We ran HSE06 on r2SCAN geometries on an O atom (neighbours Ga at 1.85 Å (which has 4 O), Ga at 2.16 Å (5 O), In at 2.18 Å (4 O), Ga at 2.33 Å (6 O); 2.43 Å from the defect) at an O vacancy holding one H (charge 0; as H on metal; the missing O was bonded to 3 Ga; nearest metals Ga at 1.8 Å, Ga at 2.1 Å, Ga at 2.3 Å, Ga at 3.2 Å and Ga at 3.3 Å) in non-crystalline In-Ga oxide of metal composition In:Ga = 1:5 (remark: not checked against measurements; a learned potential made the glass; it may ionize in a larger cell; this form is never the stable one in HSE06) and found that its isotropic ¹⁷O hyperfine coupling is -71.0 MHz, its principal ¹⁷O hyperfine value (smallest in size) is -57.0 MHz, its principal ¹⁷O hyperfine value (middle in size) is -57.0 MHz and its principal ¹⁷O hyperfine value (largest in size) is -100 MHz.

We ran r2SCAN meta-GGA on an O atom (neighbours Ga at 1.86 Å (which has 3 O), In at 2.21 Å (6 O), In at 2.27 Å (5 O); 3.04 Å from the defect) at an O vacancy (charge +1; the missing O was bonded to 2 In and 1 Ga; nearest metals Ga at 1.8 Å, In at 2.5 Å, In at 2.6 Å, Ga at 2.9 Å and In at 3.6 Å) in amorphous In-Ga oxide (In:Ga = 3:1) (remark: not checked against measurements; a learned potential made the glass; it may ionize in a larger cell; this form is never the stable one in HSE06) and found that its isotropic ¹⁷O hyperfine coupling is -44.7 MHz, its principal ¹⁷O hyperfine value (smallest in size) is -32.9 MHz, its principal ¹⁷O hyperfine value (middle in size) is -33.4 MHz and its principal ¹⁷O hyperfine value (largest in size) is -67.8 MHz.

We ran HSE06 on r2SCAN geometries on an O atom (neighbours Zn at 1.88 Å (which has 4 O), In at 2.18 Å (6 O), In at 2.18 Å (6 O), In at 2.27 Å (6 O); 2.42 Å from the defect) with the most spin in its sphere at interstitial H (charge 0; as H on metal; nearest metals Zn at 1.7 Å, In at 1.8 Å, Zn at 2.7 Å, Ga at 3.3 Å and In at 3.4 Å) in a-InGaZnO (In:Ga:Zn = 1:1:2) (remark: a learned potential made the glass; the structure isn't a minimum in HSE06; this form is never the stable one in HSE06) and found that its isotropic ¹⁷O hyperfine coupling is -17.0 MHz, its principal ¹⁷O hyperfine value (smallest in size) is 31.0 MHz, its principal ¹⁷O hyperfine value (middle in size) is 32.0 MHz and its principal ¹⁷O hyperfine value (largest in size) is -116 MHz.

We ran r2SCAN meta-GGA on an O atom (neighbours In at 2.21 Å (which has 6 O), In at 2.28 Å (6 O), In at 2.30 Å (5 O), In at 2.32 Å (4 O); 2.46 Å from the defect) at an O vacancy holding one H (charge 0; as H on metal; the missing O was bonded to 3 In; nearest metals In at 1.6 Å, In at 2.1 Å, In at 2.4 Å, In at 3.1 Å and In at 3.8 Å) in amorphous In2O3 (remark: not checked against measurements; a learned potential made the glass; this form is never the stable one in HSE06) and found that its isotropic ¹⁷O hyperfine coupling is -41.6 MHz, its principal ¹⁷O hyperfine value (smallest in size) is -31.1 MHz, its principal ¹⁷O hyperfine value (middle in size) is -31.2 MHz and its principal ¹⁷O hyperfine value (largest in size) is -62.6 MHz.

When an O atom (neighbours Ga at 1.87 Å (which has 4 O), Zn at 1.93 Å (3 O), Zn at 2.00 Å (3 O), Zn at 2.11 Å (4 O); 2.87 Å from the defect) at an O vacancy (charge +1; the missing O was bonded to 4 Zn; nearest metals Zn at 1.8 Å, Zn at 2.1 Å, Zn at 2.3 Å, Zn at 2.5 Å and Zn at 3.4 Å) in amorphous Ga-Zn oxide (Ga:Zn = 1:5) is calculated with HSE06 on r2SCAN geometries (remark: not checked against measurements; a learned potential made the glass; this form is never the stable one in HSE06), the isotropic ¹⁷O hyperfine coupling is -81.0 MHz, the principal ¹⁷O hyperfine value (smallest in size) is -70.0 MHz, the principal ¹⁷O hyperfine value (middle in size) is -70.0 MHz and the principal ¹⁷O hyperfine value (largest in size) is -101 MHz.

When an O atom (neighbours Ga at 1.83 Å (which has 4 O), Zn at 1.91 Å (3 O), In at 2.03 Å (3 O); 2.98 Å from the defect) at an O vacancy holding one H (charge 0; as H on metal; the missing O was bonded to 3 In and 1 Zn; nearest metals In at 2.1 Å, Zn at 2.3 Å, In at 2.5 Å, In at 2.8 Å and Ga at 3.0 Å) in InGaZnO₄ (amorphous) is calculated with r2SCAN meta-GGA (remark: not checked against measurements; a learned potential made the glass; this form is never the stable one in HSE06), the isotropic ¹⁷O hyperfine coupling is -37.5 MHz, the principal ¹⁷O hyperfine value (smallest in size) is -25.0 MHz, the principal ¹⁷O hyperfine value (middle in size) is -25.3 MHz and the principal ¹⁷O hyperfine value (largest in size) is -62.1 MHz.

We ran LAK on r2SCAN geometries on an O atom (neighbours In at 2.12 Å (which has 5 O), In at 2.13 Å (3 O), Zn at 2.19 Å (5 O), In at 2.23 Å (6 O); 2.92 Å from the defect) at an O vacancy holding one H (charge 0; as H on metal; the missing O was bonded to 3 In; nearest metals In at 1.7 Å, Zn at 2.4 Å, In at 2.5 Å, Zn at 2.5 Å and Zn at 3.2 Å) in non-crystalline In-Zn oxide of metal composition In:Zn = 2:1 (remark: not checked against measurements; a learned potential made the glass; the structure isn't a minimum in HSE06; it may ionize in a larger cell; this form is never the stable one in HSE06) and found that its isotropic ¹⁷O hyperfine coupling is -24.6 MHz, its principal ¹⁷O hyperfine value (smallest in size) is -17.0 MHz, its principal ¹⁷O hyperfine value (middle in size) is -17.5 MHz and its principal ¹⁷O hyperfine value (largest in size) is -39.3 MHz.

We ran r2SCAN meta-GGA on an O atom (neighbours Zn at 2.00 Å (which has 4 O), Zn at 2.04 Å (4 O), Zn at 2.16 Å (4 O), In at 2.19 Å (5 O); 2.37 Å from the defect) at interstitial H (charge 0; as H on metal; nearest metals Zn at 1.6 Å, Zn at 1.8 Å, In at 2.7 Å, Zn at 2.9 Å and Zn at 2.9 Å) in non-crystalline In-Zn oxide of metal composition In:Zn = 1:5 (remark: a learned potential made the glass; the structure isn't a minimum in HSE06; this form is never the stable one in HSE06) and found that its isotropic ¹⁷O hyperfine coupling is -41.0 MHz, its principal ¹⁷O hyperfine value (smallest in size) is -19.4 MHz, its principal ¹⁷O hyperfine value (middle in size) is -19.6 MHz and its principal ¹⁷O hyperfine value (largest in size) is -83.9 MHz.